First-principles data

When Ba2SnTiO6 (space group P4/mmm) (+4.5% biaxial strain in the (001) plane, other dimensions held) is calculated with PET-OMat-S (machine-learned potential), the E(ε) − E(0) is 53.22 meV atom⁻¹ and the avg. in-plane stress (+ = tension) is 12.09 GPa. We ran SevenNet-0 (machine-learned potential) on MgGd2Ge2 (space group P4/mbm) (+1% biaxial strain in the (100) plane) and found that its E(ε) − E(0) is 1.327 meV atom⁻¹ and its avg. in-plane stress (+ = tension) is 0.908 GPa. We ran r²SCAN on In2GaAlO6 (space group P-6m2) (+2% biaxial strain in the (0001) plane) and found that its E(ε) − E(0) is 8.512 meV atom⁻¹ and its avg. in-plane stress (+ = tension) is 5.950 GPa. When HfGeSi2O8 (space group Pm) (+3% biaxial strain in the (010) plane) is calculated with PET-OMAD-S (machine-learned potential), the E(ε) − E(0) is 21.74 meV atom⁻¹ and the avg. in-plane stress (+ = tension) is 11.56 GPa. We ran PET-OMAD-S (machine-learned potential) on 2H-CuInO2 (space group P63/mmc) (+1.2% shear strain between [11-20] and [0001]) and found that its E(ε) − E(0) is 0.078 meV atom⁻¹ and its shear component of the stress tensor is 0.152 GPa. We ran r²SCAN on Sn3Ge2SiN8 (space group Pm) (-1% biaxial strain in the (001) plane) and found that its E(ε) − E(0) is 2.393 meV atom⁻¹ and its avg. in-plane stress (+ = tension) is -2.495 GPa. When Ag6ZnSn (space group Pmm2) (+1.2% biaxial strain in the (100) plane) is calculated with GGA-PBEsol (remark: doubtful), the E(ε) − E(0) is 2.174 meV atom⁻¹. When rock salt SnSe (space group Fm-3m) (+1.5% uniaxial strain along [001], other dimensions held) is calculated with LDA, the E(ε) − E(0) is 2.816 meV atom⁻¹ and the uniaxial normal stress (compression negative) is 2.194 GPa. We ran PET-MAD-S 1.6 (machine-learned potential) on CdHgSSe (space group R3m) (-2% biaxial strain in the (0001) plane) and found that its E(ε) − E(0) is 5.913 meV atom⁻¹ and its avg. in-plane stress (+ = tension) is -1.713 GPa. We ran GGA-PBE on a 2D sheet of BiInSe3 (-0.8% biaxial strain in its plane) and found that its E(ε) − E(0) is 1.029 meV atom⁻¹ and its mean normal membrane stress (tension positive) is -0.721 N/m. When a 2D sheet of SbI3 (-1.6% biaxial strain in its plane) is calculated with PET-OMat-S (machine-learned potential), the E(ε) − E(0) is 1.594 meV atom⁻¹ and the mean normal membrane stress (tension positive) is -0.257 N/m. When Na3LiZn2S4 (space group Imm2) (+0.8% uniaxial strain along [100]) is calculated with GGA-PBE, the E(ε) − E(0) is 0.317 meV atom⁻¹ and the uniaxial normal stress (compression negative) is 0.595 GPa.